Simulation summary

Q: What does AM05 give for Mo substituting for Nb in ScNbO4 (Pnc2) (1 in 4)?
A: The net spin magnetic moment per cell is 1 Bohr magnetons and the maximum site-projected spin moment is 0.727 Bohr magnetons.

Q: What does HSE06 give for Ta4AuC3 (P63/mmc)?
A: The elastic constant C33 is 424.4 GPa, the elastic constant C44 is 100.7 GPa and the ν_VRH is 0.294.